Simulation summary

Calculations on MoN(CO)2* → MoN(CO)* + CO* on Mo(110) with rev-vdW-DF2 yield a Mo-C bond length in the transition state (breaking bond) of 2.81 Å, an abs(ν_imag) at the TS, rigid slab of 96 1/cm, a total net Bader charge of the adsorbed species in the TS geometry of -2.58 e and a ΔZPE‡ (forward) of 0.00 eV.
Calculations on the reaction Mo(Cp)* → Mo* + (Cp)* on Si-terminated tetragonal MoSi2(112) with rev-vdW-DF2 (remark: a much lower path may exist) yield a Mo-C bond length in the transition state (breaking bond) of 2.73 Å, an abs(ν_imag) at the TS, rigid slab of 99 1/cm, a total net Bader charge of the adsorbed species in the TS geometry of -0.21 e and a ΔZPE‡ (forward) of -0.09 eV.